First-principles data

At the PBE level, a freestanding sheet of VSSe shows a density of states N(E) averaged over approximately EF ± 0.4 eV of 0.584 states/eV per atom, a spin polarization P close to the Fermi level of 13.06 % and a maximum spin magnetic moment on a single atom of 0.729 μ_B.
According to HSE06, a sheet of MnCrAl2O4Cl4 [Fmm2] (2 layers) has a magnetic moment per atom of 0.58 μB/atom.
At the PET-OMAD-S (machine-learned potential) level, orthorhombic IrPtSi₂ (iridium platinum silicide) [Pmc2₁] shows a heat of formation of -0.77 eV per atom.
At the PBE+D3(BJ) level, a freestanding sheet of α-ZrNI [Pmmn] (1 layer) shows a hole effective mass mh* harmonically averaged over directions of 0.312 mₑ.
According to LDA, neutral Bᵢ in AlB2-type ZrB₂ [P6/mmm] (24-atom cell, B-rich) (remark: doubtful: it includes the strain energy of another functional's geometry) has a ΔEf of 5.52 eV.
According to PBEsol, Ge_As (site 2 of 5) in trigonal Al₆As₅Sb [P3m1] (5% Ge) (remark: doubtful: the moment doesn't fit the electron count, so bands are partly filled on this k-mesh) has a net spin magnetic moment per cell of 0.556 μ_B and a maximum spin magnetic moment on a single atom of 0.041 μ_B.
According to r2SCAN, a (100) slab of orthorhombic TiMoCo₂Si₂ (titanium molybdenum cobalt silicide) [Pmn2₁] (5.4 Å film) has a density of states N(E) averaged over approximately EF ± 0.2 eV of 1.038 states/eV per atom.
At the HSE06 level, Pt_Ag in tetragonal Ag₂O (silver oxide) [P4₂/nnm] (under -0.8% of biaxial strain in the (001) plane, 1 in 16) (remark: doubtful) shows a net spin magnetic moment per cell of 0.998 μ_B.
At the r2SCAN level, orthorhombic SnSiO₄ [Cmmm] shows a Voigt–Reuss–Hill shear modulus of 140.6 GPa and a Hill-averaged Young's modulus of 357.3 GPa.
According to PBEsol, monoclinic BiNi₂AsP₂ [P2₁] has an average distance between As and its 4 nearest neighbours of 2.463 Å and an average distance between Bi and its 4 nearest neighbours of 2.609 Å.
According to r2SCAN, monoclinic Al₂Ga₂In₂Sb₅As [Pm] has a crystallographic density Dx of 5.105 g/cm³, a nearest-neighbor distance averaged over all atoms of 2.634 Å, a cell length a of 7.621 Å, a b of 4.395 Å, a length of lattice vector c of 10.75 Å and a β angle of the conventional unit cell of 90.03 degrees.
At the HSE06@PBE level, a freestanding sheet of PbSe (lead selenide) shows an E_vac − E_CBM of 2.97 eV.
When bulk Si3N4 (γ, spinel, Fd-3m) is measured, the band gap is 5.05 eV (direct). At the revPBE+D3(BJ) level, beta-Si₃N₄ (0001) [P6₃/m] (4.4 Å film) shows a calculated direct band gap of 1.445 eV.
At the PBE level, orthorhombic Mg₂InSn intermetallic [Cmmm] shows a heat of formation of -0.12 eV per atom.
At the PBE level, Fe_Ni in Al₂NiO₄ spinel (1 in 4) shows a net spin magnetic moment per cell of 10 μ_B and a maximum spin magnetic moment on a single atom of 3.781 μ_B.
According to PBE, a (010) film of NiGe (about 10 Å thick, with Co for the outermost Ni) has a nearest-neighbor distance averaged over all atoms of 2.378 Å, a geometric thickness (center to center of the outermost atoms) of 8.344 Å and a distance from a substituted site to the nearest host atom in the film of 2.328 Å.